Crystal; Case; Theory; Remark; Post-relaxation distance from the vacant lattice site to the closest O [Å]; Post-relaxation distance from the vacant lattice site to the closest Hf [Å]
TiN/o-Hf₀.₅Zr₀.₅O₂/TiN stack in short circuit ((001)-oriented Pca2_1 film, Ti-terminated (111) electrodes); 8 cation planes thick, ordered alloy, rock-salt TiN strained to fit the film, abrupt single-domain model, polarization counted from cubic fluorite, polarized from bottom to top, with one O vacancy in the outermost layer at the top interface, one per 79 Å², neutral cell; r²SCAN+rVV10; "not checked against measurements; the film became distorted at an interface"; 2.29; 1.91